First-principles data

ionizing collision of an electron with a free C<sub>2</sub>H<sub>5</sub>Br molecule producing C<sub>2</sub>H<sub>5</sub> + Br⁺ + 2e, parent molecule: bromoethane
functional: B2GP-PLYP-D3(BJ)//ωB97X-D3(BJ)
remark: this method's mean absolute error is over its lab check's limit
0 K thermochemical limit for the reaction: 14.55 eV

the gas-phase dissociative electron attachment e⁻ + PH2Me → PHMe⁻ + H
functional: CCSD(T)//ωB97X-D3(BJ)
remark: not checked against measurements
0 K thermochemical limit for the reaction: 2.54 eV